Computed values

Compound & Symmetry & Theory & Result & experimental value \\
\hline
W$_2$CoSi & F-43m & r²SCAN & net magnetization 0.24 μB per atom & - \\
β′-AgZn & Pm-3m & revPBE+D3(BJ) & formation enthalpy -0.07 eV per atom & formation enthalpy = -6.27 kJ/mol (β-brass (B2), 298 K) \\